Computed values

Compound & Symmetry & Method & Remark & Formation energy per atom [eV atom⁻¹] \\
\hline
YPdCdGe2 & I-4m2 & r2SCAN & - & -0.59 \\
triclinic Ag2ScGaSSe3 & #1 & SG4 & - & -0.65 \\
BeTe & P42/mnm & PBEsol & - & -0.28 \\
trigonal ordered Hf0.8Zr0.2S1.8Te0.2 & #156 & r2SCAN+D3(BJ) & - & -1.79 \\
tetragonal MoPt2Al & #123 & r2SCAN & - & -0.62 \\
rhombohedral Sr2PtAl & #160 & r2SCAN & - & -0.71 \\
orthorhombic MgZn2S2Te & #44 & r2SCAN+SOC & doubtful: it includes the strain energy of another functional's geometry & -0.97 \\
tetragonal Co4PtAl5 & #123 & PBEsol & - & -0.68 \\
orthorhombic Li2GeSe3 & #44 & r2SCAN-L & doubtful: it includes the strain energy of another functional's geometry & -0.85 \\
orthorhombic Y4GaAs5 & #44 & optB88-vdW & doubtful: it includes the strain energy of another functional's geometry & -0.87 \\
hexagonal Y3Sc3RhSi2 & #189 & PBEsol & - & -0.69 \\
Sn7S5Se2 & R-3m & PET-OMAD-S (machine-learned potential) & - & -0.46 \\